Relaxed structures from a DFT study of interstitial N at the threading edge (a-type) dislocation in SiC (P63mc)

They can include metastable forms and reference structures, such as a clean host or a free molecule. Learned potentials proposed many of the starting structures, and made any amorphous part.

The defect in the perfect supercell (C240NSi240, charge +3), relaxed in r2SCAN:
481
Lattice="15.3883 -15.992 0 15.3883 15.992 0 0 0 10.0766" pbc="T T T"
Si 13.84 -13.313 -0.001
Si 12.302 -10.654 -0.001
Si 15.378 -10.619 0.008
Si 18.488 -10.592 0.01
Si 10.77 -7.995 0
Si 13.845 -7.982 0.002
Si 16.925 -7.974 0.004
Si 20.011 -7.974 0.003
Si 6.165 -5.343 0.002
Si 9.239 -5.335 0.001
Si 12.312 -5.327 0.001
Si 15.387 -5.322 0.002
Si 18.463 -5.321 0
Si 4.649 -2.696 0.007
Si 7.714 -2.677 0.005
Si 10.78 -2.668 0.002
Si 13.851 -2.663 0.001
Si 16.925 -2.662 -0.001
Si 30.54 -0.136 0.029
Si 6.228 -0.016 0.01
Si 9.258 -0.005 0.004
Si 12.319 -0.001 0.001
Si 15.39 0.001 -0.001
Si 4.66 2.689 0.016
Si 7.716 2.671 0.005
Si 10.782 2.666 0.001
Si 6.171 5.344 0.005
Si 9.24 5.332 0
Si 16.935 13.311 -0.001
Si 16.978 -13.038 0.147
Si 3.355 -0.102 0.147
C 13.845 -13.328 1.879
C 12.308 -10.662 1.886
C 15.385 -10.651 1.895
C 18.47 -10.648 1.897
C 10.771 -7.998 1.888
C 13.846 -7.993 1.89
C 16.926 -7.991 1.893
C 20.007 -7.99 1.89
C 6.157 -5.336 1.889
C 9.234 -5.334 1.889
C 12.31 -5.33 1.889
C 15.386 -5.329 1.89
C 18.464 -5.328 1.889
C 21.542 -5.329 1.886
C 24.617 -5.333 1.882
C 4.625 -2.674 1.895
C 7.699 -2.669 1.893
C 10.774 -2.667 1.89
C 13.849 -2.665 1.889
C 16.925 -2.664 1.888
C 20.002 -2.664 1.885
C 23.077 -2.665 1.881
C 26.152 -2.669 1.875
C 0.002 0.001 1.859
C 6.17 -0.004 1.897
C 9.241 -0.001 1.891
C 12.314 0 1.889
C 15.388 0 1.887
C 18.463 0.001 1.885
C 21.539 0.001 1.882
C 24.613 0 1.877
C 27.689 -0.001 1.867
C 4.625 2.669 1.895
C 7.699 2.665 1.892
C 10.775 2.665 1.889
C 13.85 2.665 1.887
C 16.926 2.666 1.885
C 20.002 2.666 1.884
C 23.079 2.666 1.882
C 26.155 2.665 1.879
C 6.158 5.334 1.891
C 9.234 5.33 1.888
C 12.311 5.33 1.886
C 15.388 5.33 1.885
C 18.464 5.331 1.885
C 21.541 5.33 1.884
C 24.619 5.329 1.884
C 7.694 7.996 1.887
C 10.77 7.993 1.883
C 13.848 7.994 1.882
C 16.926 7.995 1.883
C 20.003 7.995 1.886
C 23.082 7.993 1.887
C 12.306 10.656 1.877
C 15.386 10.658 1.879
C 18.465 10.66 1.885
C 13.844 13.319 1.867
C 16.924 13.323 1.878
C 16.932 -13.286 1.968
C 3.116 -0.017 1.968
Si 15.37 -14.199 2.506
Si 13.84 -11.536 2.518
Si 9.231 -8.885 2.518
Si 12.306 -8.878 2.52
Si 15.383 -8.862 2.526
Si 18.47 -8.86 2.527
Si 21.547 -8.876 2.522
Si 7.699 -6.226 2.521
Si 10.774 -6.219 2.521
Si 13.848 -6.211 2.522
Si 16.925 -6.207 2.522
Si 20.003 -6.209 2.521
Si 23.077 -6.219 2.517
Si 6.173 -3.57 2.526
Si 9.243 -3.56 2.523
Si 12.315 -3.553 2.522
Si 21.536 -3.552 2.516
Si 24.606 -3.56 2.511
Si 15.388 -3.549 2.521
Si 18.462 -3.549 2.519
Si 1.544 -0.913 2.506
Si 7.72 -0.897 2.528
Si 10.784 -0.891 2.523
Si 13.853 -0.888 2.52
Si 16.925 -0.887 2.518
Si 19.998 -0.887 2.516
Si 23.068 -0.89 2.512
Si 26.134 -0.897 2.505
Si 29.201 -0.909 2.497
Si 3.109 1.794 2.548
Si 6.177 1.778 2.529
Si 9.246 1.776 2.523
Si 12.316 1.776 2.52
Si 15.389 1.776 2.518
Si 18.463 1.777 2.517
Si 21.536 1.777 2.514
Si 24.608 1.777 2.511
Si 27.679 1.779 2.506
Si 7.703 4.446 2.523
Si 10.776 4.441 2.519
Si 13.851 4.44 2.518
Si 16.926 4.44 2.517
Si 20.001 4.441 2.516
Si 23.076 4.442 2.515
Si 26.151 4.446 2.515
Si 4.628 4.458 2.528
Si 9.233 7.107 2.518
Si 12.309 7.103 2.516
Si 15.387 7.102 2.515
Si 18.465 7.102 2.516
Si 21.542 7.104 2.517
Si 10.763 9.765 2.513
Si 13.843 9.762 2.511
Si 16.926 9.762 2.514
Si 20.008 9.764 2.518
Si 12.29 12.422 2.505
Si 15.381 12.42 2.506
Si 18.474 12.423 2.517
Si 16.927 -11.484 2.563
Si 4.675 -0.923 2.564
C 15.381 -14.228 4.405
C 13.85 -11.553 4.412
C 16.924 -11.531 4.436
C 9.232 -8.886 4.412
C 12.31 -8.887 4.414
C 15.386 -8.882 4.419
C 18.465 -8.88 4.42
C 21.542 -8.884 4.415
C 7.694 -6.221 4.414
C 10.772 -6.221 4.415
C 13.848 -6.219 4.416
C 16.925 -6.218 4.416
C 20.002 -6.218 4.414
C 23.078 -6.22 4.41
C 6.157 -3.558 4.419
C 9.235 -3.556 4.417
C 12.311 -3.555 4.415
C 15.387 -3.554 4.415
C 18.463 -3.554 4.413
C 21.539 -3.554 4.41
C 24.614 -3.557 4.405
C 1.524 -0.889 4.405
C 4.632 -0.901 4.437
C 7.699 -0.891 4.42
C 10.774 -0.89 4.416
C 13.85 -0.889 4.414
C 16.925 -0.889 4.412
C 20.001 -0.889 4.41
C 23.076 -0.89 4.406
C 26.148 -0.894 4.397
C 29.213 -0.903 4.383
C 3.082 1.779 4.425
C 6.156 1.775 4.422
C 9.234 1.775 4.417
C 12.311 1.776 4.414
C 15.388 1.776 4.412
C 18.464 1.777 4.411
C 21.541 1.776 4.409
C 24.617 1.775 4.405
C 27.694 1.774 4.401
C 4.615 4.443 4.421
C 7.694 4.441 4.416
C 10.771 4.441 4.413
C 13.849 4.442 4.412
C 16.926 4.442 4.411
C 20.003 4.442 4.41
C 23.08 4.442 4.409
C 26.158 4.441 4.409
C 9.231 7.106 4.412
C 12.309 7.106 4.41
C 15.387 7.107 4.409
C 18.464 7.107 4.41
C 21.542 7.107 4.412
C 10.766 9.77 4.407
C 13.846 9.771 4.405
C 16.925 9.772 4.408
C 20.003 9.773 4.413
C 12.3 12.432 4.397
C 15.383 12.436 4.401
C 18.464 12.44 4.412
Si 30.733 -0.025 4.924
Si 13.831 -13.32 5.019
Si 16.927 -13.308 4.998
Si 12.3 -10.657 5.034
Si 15.375 -10.645 5.047
Si 18.477 -10.644 5.048
Si 10.767 -7.995 5.037
Si 13.843 -7.988 5.04
Si 16.925 -7.986 5.042
Si 20.008 -7.988 5.04
Si 6.158 -5.34 5.039
Si 9.235 -5.334 5.04
Si 12.309 -5.329 5.04
Si 15.386 -5.326 5.04
Si 18.464 -5.325 5.039
Si 21.54 -5.328 5.036
Si 24.614 -5.335 5.031
Si 4.625 -2.685 5.047
Si 7.703 -2.671 5.042
Si 10.776 -2.667 5.04
Si 13.85 -2.664 5.039
Si 16.925 -2.663 5.038
Si 19.999 -2.664 5.035
Si 23.072 -2.667 5.031
Si 26.144 -2.674 5.023
Si 3.094 -0.01 4.998
Si 6.177 0 5.048
Si 9.244 0 5.041
Si 12.316 0 5.039
Si 15.389 0 5.037
Si 18.462 0.001 5.035
Si 21.534 0.001 5.032
Si 24.604 -0.001 5.025
Si 27.667 -0.002 5.007
Si 4.633 2.674 5.044
Si 7.706 2.669 5.041
Si 10.779 2.665 5.039
Si 13.852 2.664 5.037
Si 16.926 2.664 5.035
Si 19.999 2.665 5.034
Si 23.072 2.667 5.032
Si 26.144 2.669 5.027
Si 6.164 5.337 5.04
Si 9.238 5.331 5.038
Si 12.313 5.328 5.035
Si 15.388 5.326 5.035
Si 18.463 5.327 5.035
Si 21.538 5.329 5.034
Si 24.613 5.332 5.034
Si 7.695 7.997 5.037
Si 10.77 7.991 5.033
Si 13.848 7.988 5.032
Si 16.926 7.987 5.033
Si 20.003 7.99 5.035
Si 23.08 7.993 5.037
Si 12.302 10.648 5.026
Si 15.384 10.646 5.027
Si 18.465 10.649 5.033
Si 13.832 13.301 5.006
Si 16.924 13.307 5.019
N 30.714 -0.036 6.791
C 13.859 -13.344 6.918
C 16.901 -13.343 6.902
C 12.313 -10.668 6.923
C 15.385 -10.665 6.936
C 18.459 -10.668 6.933
C 7.693 -7.997 6.925
C 10.772 -7.999 6.926
C 13.848 -7.997 6.928
C 16.925 -7.996 6.93
C 20.001 -7.997 6.928
C 6.154 -5.332 6.928
C 9.233 -5.333 6.928
C 12.31 -5.332 6.928
C 15.386 -5.331 6.928
C 18.463 -5.331 6.927
C 21.54 -5.332 6.923
C 24.616 -5.333 6.92
C 4.612 -2.667 6.936
C 7.694 -2.668 6.93
C 10.772 -2.667 6.928
C 13.848 -2.666 6.927
C 16.925 -2.666 6.926
C 20.001 -2.666 6.923
C 23.076 -2.667 6.919
C 26.15 -2.67 6.912
C 3.051 -0.015 6.902
C 6.147 -0.003 6.934
C 9.232 -0.002 6.929
C 12.31 -0.001 6.927
C 15.387 0 6.925
C 18.464 0 6.923
C 21.54 -0.001 6.92
C 24.617 -0.004 6.914
C 27.695 -0.014 6.897
C 4.613 2.663 6.938
C 7.694 2.664 6.93
C 10.772 2.665 6.927
C 13.849 2.665 6.925
C 16.926 2.665 6.924
C 20.003 2.665 6.922
C 23.08 2.664 6.92
C 26.159 2.662 6.917
C 6.154 5.33 6.929
C 9.232 5.33 6.926
C 12.31 5.33 6.924
C 15.388 5.331 6.923
C 18.465 5.331 6.923
C 21.542 5.331 6.923
C 24.62 5.329 6.922
C 7.692 7.995 6.925
C 10.769 7.995 6.921
C 13.848 7.996 6.921
C 16.926 7.996 6.921
C 20.003 7.998 6.924
C 12.305 10.661 6.914
C 15.385 10.662 6.917
C 18.462 10.667 6.923
C 13.835 13.331 6.897
C 16.917 13.344 6.918
Si 1.465 0.846 7.242
Si 18.474 -12.434 7.549
Si 26.149 -4.451 7.548
Si 24.606 -1.781 7.548
Si 27.672 -1.792 7.54
Si 4.625 0.893 7.55
Si 23.07 0.889 7.55
Si 26.136 0.891 7.542
Si 29.173 0.895 7.515
Si 13.84 11.528 7.542
Si 15.362 14.156 7.514
Si 12.294 -12.436 7.553
Si 15.38 -12.428 7.556
Si 10.764 -9.772 7.556
Si 13.84 -9.764 7.559
Si 16.925 -9.761 7.56
Si 20.012 -9.766 7.559
Si 9.231 -7.11 7.558
Si 12.307 -7.104 7.559
Si 15.385 -7.101 7.56
Si 18.465 -7.101 7.559
Si 21.544 -7.104 7.556
Si 4.619 -4.455 7.558
Si 7.698 -4.448 7.56
Si 10.773 -4.443 7.559
Si 13.848 -4.439 7.559
Si 16.925 -4.438 7.558
Si 20.001 -4.439 7.556
Si 23.076 -4.444 7.553
Si 3.083 -1.79 7.556
Si 6.165 -1.785 7.561
Si 9.24 -1.779 7.561
Si 12.313 -1.777 7.559
Si 15.387 -1.775 7.558
Si 18.462 -1.775 7.556
Si 21.535 -1.777 7.553
Si 7.706 0.891 7.559
Si 10.779 0.889 7.559
Si 13.852 0.888 7.557
Si 16.925 0.889 7.556
Si 19.999 0.889 7.554
Si 6.17 3.561 7.562
Si 9.242 3.556 7.559
Si 12.315 3.553 7.557
Si 15.389 3.552 7.556
Si 18.463 3.552 7.555
Si 21.537 3.554 7.553
Si 24.61 3.556 7.552
Si 7.7 6.222 7.558
Si 10.775 6.217 7.555
Si 13.85 6.214 7.554
Si 16.926 6.214 7.554
Si 20.001 6.216 7.555
Si 23.077 6.218 7.555
Si 9.231 8.882 7.554
Si 12.308 8.876 7.55
Si 15.386 8.873 7.551
Si 18.464 8.877 7.554
Si 21.543 8.878 7.557
Si 16.922 11.534 7.552
C 1.151 0.664 9.046
C 12.315 -12.441 9.445
C 10.771 -9.776 9.45
C 23.079 -4.442 9.447
C 26.154 -4.448 9.442
C 18.463 -1.776 9.45
C 21.538 -1.776 9.447
C 24.612 -1.778 9.442
C 27.683 -1.786 9.434
C 16.926 0.889 9.45
C 20.001 0.889 9.448
C 23.074 0.889 9.444
C 26.14 0.89 9.435
C 29.194 0.885 9.406
C 15.389 3.554 9.45
C 18.465 3.554 9.449
C 21.542 3.554 9.447
C 24.62 3.554 9.445
C 10.773 6.218 9.449
C 13.85 6.219 9.448
C 16.926 6.219 9.448
C 20.003 6.219 9.449
C 23.081 6.218 9.449
C 9.232 8.883 9.448
C 12.308 8.879 9.444
C 15.388 8.884 9.445
C 18.464 8.885 9.448
C 13.841 11.533 9.435
C 16.927 11.555 9.445
C 15.364 14.18 9.406
C 15.404 -12.438 9.463
C 18.509 -12.393 9.452
C 13.844 -9.769 9.453
C 16.928 -9.764 9.457
C 20.02 -9.756 9.454
C 9.233 -7.111 9.452
C 12.308 -7.107 9.453
C 15.386 -7.105 9.454
C 18.466 -7.104 9.454
C 21.546 -7.103 9.451
C 4.618 -4.45 9.452
C 7.696 -4.447 9.454
C 10.772 -4.444 9.454
C 13.848 -4.442 9.453
C 16.925 -4.441 9.452
C 20.003 -4.441 9.45
C 3.087 -1.764 9.463
C 6.164 -1.782 9.457
C 9.237 -1.778 9.455
C 12.312 -1.777 9.453
C 15.387 -1.776 9.452
C 4.678 0.902 9.452
C 7.717 0.893 9.454
C 10.779 0.889 9.453
C 13.851 0.889 9.451
C 6.171 3.562 9.456
C 9.24 3.555 9.453
C 12.313 3.554 9.451
C 7.699 6.222 9.452
C 21.543 8.881 9.451
C 1.989 1.147 9.858
Si 7.695 -8 10.075
Si 21.54 -5.325 10.074
Si 24.611 -5.336 10.07
Si 19.998 -2.663 10.074
Si 23.069 -2.667 10.07
Si 26.132 -2.68 10.065
Si 18.462 0.001 10.074
Si 21.532 0 10.071
Si 24.595 -0.005 10.067
Si 27.63 -0.02 10.062
Si 13.853 2.664 10.075
Si 16.926 2.665 10.074
Si 20 2.665 10.073
Si 23.074 2.666 10.071
Si 26.147 2.669 10.069
Si 12.313 5.329 10.074
Si 15.389 5.327 10.073
Si 18.464 5.328 10.073
Si 21.54 5.329 10.073
Si 24.615 5.332 10.073
Si 7.695 8 10.075
Si 10.768 7.991 10.072
Si 13.848 7.989 10.071
Si 16.927 7.989 10.072
Si 20.005 7.991 10.074
Si 12.293 10.643 10.067
Si 15.386 10.648 10.069
Si 18.469 10.649 10.075
Si 13.798 13.278 10.061

The defect in the perfect supercell (C240NSi240, charge +3, net moment 0.1 μB), relaxed in r2SCAN:
481
Lattice="15.3883 -15.992 0 15.3883 15.992 0 0 0 10.0766" pbc="T T T"
Si 12.305 -10.658 -0.001
Si 15.382 -10.631 0.008
Si 18.491 -10.591 0.012
Si 10.77 -7.995 0
Si 13.846 -7.987 0.003
Si 16.926 -7.977 0.005
Si 20.012 -7.971 0.004
Si 6.16 -5.337 0.002
Si 9.235 -5.334 0.002
Si 12.31 -5.328 0.002
Si 15.386 -5.323 0.003
Si 18.464 -5.321 0.002
Si 4.638 -2.686 0.008
Si 7.708 -2.674 0.006
Si 10.777 -2.667 0.003
Si 13.85 -2.663 0.002
Si 16.925 -2.66 0
Si 6.227 -0.012 0.013
Si 9.257 -0.003 0.006
Si 12.318 0 0.002
Si 15.389 0.002 0
Si 4.667 2.695 0.018
Si 7.717 2.673 0.007
Si 10.781 2.667 0.002
Si 13.853 2.666 -0.001
Si 6.173 5.348 0.006
Si 9.24 5.334 0.001
Si 7.698 8.003 0
Si 16.993 -13.054 0.135
Si 3.345 -0.079 0.135
C 0.015 0.008 1.825
C 13.847 -13.326 1.877
C 12.31 -10.661 1.886
C 15.389 -10.652 1.896
C 18.473 -10.645 1.899
C 7.694 -7.998 1.887
C 10.771 -7.997 1.888
C 13.848 -7.993 1.89
C 16.927 -7.99 1.893
C 20.008 -7.987 1.891
C 6.156 -5.334 1.889
C 9.234 -5.333 1.89
C 12.31 -5.33 1.89
C 15.386 -5.328 1.89
C 18.464 -5.327 1.889
C 21.542 -5.327 1.886
C 24.617 -5.333 1.881
C 4.624 -2.67 1.896
C 7.698 -2.668 1.894
C 10.774 -2.666 1.891
C 13.849 -2.665 1.889
C 16.925 -2.663 1.888
C 20.001 -2.663 1.885
C 23.077 -2.665 1.881
C 26.151 -2.67 1.874
C 6.172 -0.002 1.899
C 9.242 -0.001 1.893
C 12.313 0 1.889
C 15.388 0 1.887
C 18.463 0.001 1.885
C 21.539 0.001 1.882
C 24.613 0 1.876
C 27.684 -0.001 1.864
C 4.63 2.673 1.898
C 7.702 2.667 1.893
C 10.775 2.665 1.889
C 13.85 2.665 1.887
C 16.927 2.665 1.885
C 20.003 2.665 1.883
C 23.08 2.666 1.881
C 26.157 2.665 1.878
C 6.16 5.337 1.893
C 9.235 5.331 1.889
C 12.311 5.329 1.886
C 15.388 5.329 1.884
C 18.465 5.33 1.884
C 21.543 5.33 1.884
C 24.621 5.33 1.884
C 7.694 7.998 1.887
C 10.77 7.993 1.883
C 13.848 7.993 1.882
C 16.926 7.994 1.883
C 20.004 7.994 1.885
C 12.305 10.654 1.877
C 15.386 10.658 1.878
C 18.465 10.66 1.885
C 13.84 13.314 1.864
C 16.926 13.323 1.877
C 16.944 -13.287 1.962
C 3.12 -0.006 1.962
Si 15.376 -14.2 2.501
Si 13.844 -11.541 2.519
Si 9.232 -8.885 2.518
Si 12.308 -8.881 2.52
Si 15.384 -8.867 2.527
Si 18.471 -8.86 2.529
Si 21.547 -8.875 2.523
Si 7.697 -6.223 2.521
Si 10.772 -6.219 2.521
Si 13.848 -6.213 2.522
Si 16.925 -6.208 2.523
Si 20.005 -6.208 2.522
Si 23.079 -6.217 2.517
Si 6.167 -3.566 2.527
Si 9.239 -3.558 2.524
Si 12.312 -3.553 2.522
Si 21.539 -3.55 2.516
Si 24.611 -3.557 2.511
Si 15.387 -3.549 2.522
Si 18.463 -3.548 2.52
Si 1.546 -0.907 2.501
Si 7.717 -0.895 2.53
Si 10.781 -0.89 2.524
Si 13.851 -0.887 2.521
Si 16.926 -0.885 2.519
Si 20 -0.886 2.517
Si 23.073 -0.889 2.512
Si 26.14 -0.896 2.506
Si 29.207 -0.906 2.483
Si 6.176 1.779 2.531
Si 9.244 1.778 2.525
Si 12.315 1.778 2.521
Si 15.389 1.779 2.519
Si 18.465 1.779 2.517
Si 21.54 1.778 2.515
Si 24.614 1.777 2.511
Si 27.686 1.777 2.507
Si 7.702 4.447 2.524
Si 10.775 4.443 2.52
Si 13.85 4.443 2.518
Si 16.927 4.443 2.517
Si 20.003 4.443 2.516
Si 23.08 4.443 2.515
Si 26.155 4.444 2.515
Si 4.629 4.459 2.531
Si 9.233 7.109 2.519
Si 12.31 7.106 2.516
Si 15.387 7.105 2.515
Si 18.465 7.106 2.517
Si 21.543 7.106 2.518
Si 10.765 9.768 2.513
Si 13.845 9.767 2.511
Si 16.925 9.767 2.514
Si 20.006 9.768 2.519
Si 12.293 12.426 2.506
Si 15.381 12.427 2.507
Si 18.47 12.428 2.519
Si 16.93 -11.49 2.564
Si 4.669 -0.916 2.564
Si 3.111 1.796 2.554
C 15.385 -14.221 4.389
C 13.85 -11.551 4.412
C 16.928 -11.534 4.439
C 9.233 -8.886 4.412
C 12.31 -8.885 4.414
C 15.387 -8.882 4.42
C 18.466 -8.878 4.42
C 21.542 -8.882 4.416
C 7.694 -6.221 4.415
C 10.772 -6.22 4.415
C 13.848 -6.218 4.416
C 16.925 -6.216 4.416
C 20.002 -6.216 4.414
C 23.077 -6.22 4.41
C 6.157 -3.557 4.42
C 9.234 -3.556 4.417
C 12.31 -3.554 4.416
C 15.386 -3.553 4.415
C 18.463 -3.552 4.413
C 21.538 -3.553 4.409
C 24.612 -3.558 4.404
C 1.533 -0.89 4.389
C 4.631 -0.897 4.44
C 7.7 -0.891 4.421
C 10.774 -0.89 4.417
C 13.849 -0.889 4.414
C 16.925 -0.887 4.412
C 20.001 -0.888 4.409
C 23.075 -0.89 4.405
C 26.146 -0.895 4.396
C 29.212 -0.904 4.361
C 3.086 1.781 4.43
C 6.159 1.776 4.423
C 9.235 1.776 4.418
C 12.311 1.776 4.414
C 15.388 1.777 4.412
C 18.465 1.777 4.41
C 21.542 1.777 4.408
C 24.618 1.775 4.405
C 27.696 1.774 4.401
C 4.617 4.445 4.423
C 7.694 4.442 4.417
C 10.771 4.441 4.414
C 13.849 4.441 4.411
C 16.927 4.442 4.41
C 20.004 4.442 4.41
C 23.082 4.442 4.409
C 26.159 4.441 4.408
C 9.23 7.106 4.412
C 12.308 7.106 4.41
C 15.387 7.106 4.409
C 18.465 7.106 4.41
C 21.543 7.107 4.411
C 10.765 9.768 4.406
C 13.846 9.77 4.405
C 16.925 9.771 4.408
C 20.004 9.772 4.412
C 12.298 12.428 4.396
C 15.384 12.435 4.401
C 18.465 12.438 4.412
Si 13.84 -13.325 5.024
Si 16.924 -13.317 5.014
Si 12.304 -10.659 5.035
Si 15.377 -10.65 5.049
Si 18.475 -10.646 5.049
Si 10.77 -7.997 5.038
Si 13.845 -7.992 5.041
Si 16.925 -7.988 5.043
Si 20.007 -7.988 5.04
Si 6.157 -5.339 5.04
Si 9.234 -5.334 5.04
Si 12.309 -5.331 5.04
Si 15.386 -5.328 5.04
Si 18.463 -5.327 5.039
Si 21.54 -5.329 5.036
Si 24.614 -5.335 5.032
Si 4.62 -2.682 5.05
Si 7.7 -2.671 5.044
Si 10.774 -2.668 5.041
Si 13.849 -2.666 5.04
Si 16.925 -2.664 5.038
Si 20 -2.665 5.035
Si 23.074 -2.667 5.031
Si 26.146 -2.673 5.024
Si 3.085 -0.008 5.014
Si 9.242 -0.001 5.043
Si 12.314 -0.001 5.04
Si 15.388 -0.001 5.038
Si 18.463 -0.001 5.036
Si 21.537 -0.001 5.032
Si 24.608 -0.003 5.026
Si 27.676 -0.007 5.009
Si 30.737 -0.024 4.955
Si 4.63 2.673 5.048
Si 7.704 2.668 5.043
Si 10.776 2.665 5.04
Si 13.85 2.663 5.038
Si 16.927 2.663 5.037
Si 20.003 2.664 5.035
Si 23.078 2.664 5.032
Si 26.152 2.666 5.029
Si 6.162 5.337 5.042
Si 9.236 5.331 5.039
Si 12.311 5.328 5.037
Si 15.388 5.327 5.036
Si 18.465 5.327 5.036
Si 21.542 5.328 5.035
Si 24.618 5.33 5.034
Si 7.694 7.997 5.037
Si 10.769 7.991 5.034
Si 13.847 7.99 5.033
Si 16.926 7.99 5.034
Si 20.004 7.991 5.037
Si 23.082 7.992 5.037
Si 12.301 10.65 5.027
Si 15.384 10.651 5.029
Si 18.465 10.652 5.035
Si 13.832 13.308 5.01
Si 16.924 13.316 5.024
Si 6.173 0 5.05
C 30.699 -0.045 6.821
C 13.848 -13.33 6.921
C 16.92 -13.34 6.925
C 12.31 -10.662 6.924
C 15.387 -10.666 6.938
C 18.465 -10.66 6.934
C 7.693 -7.996 6.925
C 10.771 -7.996 6.926
C 13.848 -7.997 6.929
C 16.926 -7.994 6.93
C 20.003 -7.993 6.928
C 6.154 -5.331 6.928
C 9.232 -5.332 6.928
C 12.309 -5.331 6.928
C 15.386 -5.329 6.928
C 18.463 -5.329 6.926
C 21.54 -5.329 6.923
C 24.614 -5.334 6.919
C 4.611 -2.664 6.938
C 7.694 -2.666 6.931
C 10.771 -2.666 6.929
C 13.848 -2.665 6.927
C 16.924 -2.664 6.925
C 20 -2.664 6.923
C 23.075 -2.667 6.918
C 26.146 -2.673 6.912
C 3.062 0 6.925
C 6.155 -0.001 6.935
C 9.235 -0.001 6.93
C 12.311 0 6.927
C 15.387 0.001 6.925
C 18.463 0.001 6.923
C 21.537 0 6.92
C 24.608 -0.003 6.913
C 27.672 -0.012 6.898
C 4.62 2.668 6.94
C 7.697 2.666 6.931
C 10.773 2.665 6.928
C 13.85 2.665 6.925
C 16.927 2.665 6.924
C 20.003 2.666 6.922
C 23.08 2.665 6.92
C 26.157 2.664 6.917
C 6.157 5.333 6.931
C 9.233 5.33 6.927
C 12.31 5.329 6.924
C 15.388 5.33 6.923
C 18.465 5.33 6.923
C 21.543 5.331 6.923
C 24.62 5.331 6.922
C 7.692 7.996 6.925
C 10.768 7.992 6.921
C 13.848 7.993 6.921
C 16.926 7.994 6.922
C 20.004 7.995 6.924
C 12.3 10.652 6.914
C 15.385 10.658 6.917
C 18.464 10.66 6.924
C 13.825 13.309 6.898
C 16.923 13.326 6.921
Si 1.452 0.839 7.284
Si 12.3 -12.436 7.55
Si 26.15 -4.451 7.547
Si 24.608 -1.781 7.546
Si 27.676 -1.79 7.535
Si 23.071 0.888 7.55
Si 26.136 0.886 7.538
Si 29.19 0.88 7.508
Si 13.835 11.529 7.538
Si 16.924 11.538 7.55
Si 15.357 14.177 7.508
Si 15.383 -12.44 7.558
Si 18.476 -12.431 7.55
Si 10.768 -9.772 7.556
Si 13.843 -9.77 7.559
Si 16.926 -9.764 7.561
Si 20.012 -9.763 7.559
Si 9.232 -7.11 7.558
Si 12.308 -7.107 7.559
Si 15.385 -7.103 7.56
Si 18.465 -7.102 7.56
Si 21.544 -7.103 7.557
Si 4.615 -4.45 7.559
Si 7.695 -4.447 7.56
Si 10.772 -4.444 7.56
Si 13.848 -4.442 7.56
Si 16.924 -4.44 7.559
Si 20.001 -4.44 7.556
Si 23.077 -4.443 7.552
Si 3.073 -1.781 7.558
Si 6.161 -1.782 7.562
Si 9.237 -1.779 7.562
Si 12.311 -1.778 7.56
Si 15.386 -1.777 7.559
Si 18.462 -1.777 7.556
Si 21.537 -1.777 7.553
Si 4.627 0.894 7.551
Si 7.705 0.89 7.561
Si 10.777 0.888 7.56
Si 13.85 0.887 7.558
Si 16.925 0.887 7.557
Si 20 0.888 7.554
Si 6.17 3.562 7.563
Si 9.24 3.555 7.56
Si 12.313 3.553 7.558
Si 15.388 3.552 7.556
Si 18.465 3.552 7.555
Si 21.541 3.553 7.553
Si 24.615 3.555 7.551
Si 7.699 6.223 7.559
Si 10.773 6.217 7.556
Si 13.85 6.215 7.555
Si 16.927 6.215 7.555
Si 20.004 6.216 7.555
Si 23.08 6.218 7.555
Si 9.231 8.882 7.554
Si 12.306 8.875 7.551
Si 15.386 8.877 7.551
Si 18.465 8.878 7.555
Si 21.543 8.88 7.557
N 1.088 0.629 9.053
C 12.315 -12.44 9.444
C 10.772 -9.774 9.45
C 20.003 -4.439 9.45
C 23.079 -4.441 9.446
C 26.153 -4.449 9.441
C 18.463 -1.775 9.449
C 21.538 -1.776 9.446
C 24.61 -1.778 9.441
C 27.679 -1.788 9.433
C 16.925 0.889 9.45
C 20 0.89 9.447
C 23.071 0.89 9.443
C 26.13 0.891 9.433
C 29.166 0.884 9.416
C 15.389 3.553 9.45
C 18.465 3.554 9.448
C 21.542 3.555 9.447
C 24.62 3.555 9.445
C 10.774 6.217 9.45
C 13.851 6.217 9.448
C 16.927 6.218 9.448
C 20.004 6.219 9.449
C 23.082 6.219 9.449
C 9.233 8.884 9.447
C 12.307 8.875 9.444
C 15.389 8.882 9.445
C 18.465 8.884 9.449
C 13.836 11.523 9.433
C 16.927 11.554 9.444
C 15.347 14.155 9.416
C 15.409 -12.445 9.466
C 18.526 -12.38 9.453
C 13.847 -9.771 9.454
C 16.93 -9.763 9.458
C 20.024 -9.75 9.454
C 9.233 -7.109 9.452
C 12.309 -7.107 9.453
C 15.386 -7.104 9.454
C 18.466 -7.102 9.454
C 21.548 -7.1 9.451
C 4.615 -4.445 9.453
C 7.695 -4.445 9.454
C 10.771 -4.443 9.454
C 13.848 -4.441 9.453
C 16.925 -4.439 9.452
C 3.081 -1.755 9.466
C 6.163 -1.778 9.459
C 9.237 -1.777 9.456
C 12.311 -1.777 9.454
C 15.387 -1.776 9.452
C 4.695 0.913 9.453
C 7.722 0.895 9.456
C 10.781 0.89 9.454
C 13.851 0.889 9.451
C 6.18 3.568 9.458
C 9.243 3.557 9.454
C 12.314 3.554 9.451
C 7.702 6.225 9.453
C 21.543 8.883 9.451
C 1.972 1.139 9.809
Si 13.84 -13.327 10.074
Si 7.693 -7.997 10.075
Si 21.543 -5.322 10.075
Si 24.615 -5.333 10.07
Si 20 -2.661 10.074
Si 23.073 -2.665 10.07
Si 26.138 -2.677 10.063
Si 30.532 -0.141 10.059
Si 18.462 0.003 10.074
Si 21.534 0.002 10.071
Si 24.597 -0.002 10.066
Si 27.628 -0.015 10.058
Si 16.927 2.667 10.074
Si 20.002 2.667 10.073
Si 23.077 2.667 10.07
Si 26.151 2.667 10.067
Si 12.314 5.331 10.075
Si 15.389 5.33 10.073
Si 18.465 5.33 10.073
Si 21.541 5.331 10.073
Si 24.617 5.332 10.073
Si 10.77 7.992 10.072
Si 13.848 7.992 10.07
Si 16.926 7.992 10.072
Si 20.004 7.994 10.074
Si 12.295 10.643 10.066
Si 15.385 10.652 10.067
Si 18.464 10.654 10.074
Si 13.8 13.273 10.058
Si 16.921 13.318 10.074
